According to HSE06, CoTeCl [C2/m] has a calculated band gap of 1.60 eV.
At the HSE06 level, La2MgH8 [Immm] shows a calculated band gap of 2.15 eV.
According to r2SCAN, Hf2TiPd2Al5 [P4/mbm] has a calculated band gap of 0.00 eV.
At the r2SCAN level, SrCeSiO5 [C2/c] shows a calculated band gap of 2.48 eV.
According to HSE06, LiBaMg2AlSi3O10F2 [P1] has a calculated band gap of 6.33 eV.
According to HSE06, TlLuGeS3 [P2_1/m] has a calculated band gap of 1.58 eV.
At the HSE06 level, CaMg30ZnO32 [P4/mmm] shows a calculated band gap of 6.02 eV.
According to HSE06, C8H12F6N3P [P-1] has a calculated band gap of 6.10 eV.
According to HSE06, BaAgAuSe2 [Cmme] has a calculated band gap of 1.32 eV.
At the HSE06 level, Na2Ag2US4 [C2/m] shows a calculated band gap of 2.34 eV.
At the r2SCAN level, Pd4AgP [C2/c] shows a calculated band gap of 0.00 eV.
At the r²SCAN+rVV10 level, Ba2YGeTe5 [Cmc2_1] shows a calculated band gap of 0.00 eV.